First-principles data

EAM (force field) run on tetragonal Cu2Co3Ni3 (P4mm) finished: incompressibility = 168 GPa
optB88-vdW run on trigonal GeSSe (P3m1) finished: incompressibility = 37 GPa
PET-OMAD-S (machine-learned potential) run on cubic WV2 (Fd-3m) finished: incompressibility = 230 GPa
MACE-MPA-0 (machine-learned potential) run on MnCrGe2 (Fm-3m) finished: incompressibility = 54 GPa
DFT (PBE) run on Ni (Fm-3m), started as fcc finished: incompressibility = 196 GPa [expt.: bulk modulus = 183 GPa (polycrystal, 293 K)]
SevenNet-0 (machine-learned potential) run on Ga2Al2Sb3As (Cm) finished: incompressibility = 48 GPa
MACE-MPA-0+D3(BJ) (machine-learned potential) run on tetragonal ordered TlTa0.5Nb0.5O3 (P4/mmm) finished: incompressibility = 205 GPa
SevenNet-0 (machine-learned potential) run on orthorhombic Cd2SeSO8 (Amm2) finished: incompressibility = 50 GPa
MACE-MPA-0 (machine-learned potential) run on tetragonal SrAl2PbO6 (P4/mmm) finished: incompressibility = 129 GPa
SevenNet-0+D3(BJ) (machine-learned potential) run on NaBiZr2O6 (P4/mmm) finished: incompressibility = 164 GPa
DFT (PBE) run on tetragonal ordered Cd0.5Hg0.5S (P4/mmm) finished: incompressibility = 69 GPa
PET-MAD-S 1.6 (machine-learned potential) run on trigonal NaCaLaBr6 (P312) finished: incompressibility = 24 GPa